r2SCAN+rVV10 run on MoF6 adsorbed on bare Cu(111), coverage 1.14 per nm², intact finished: shortest F(adsorbate)-Cu(surface) bond length = 2.05 Å, largest adsorption-induced change in Mo-F bond length = 0.154 Å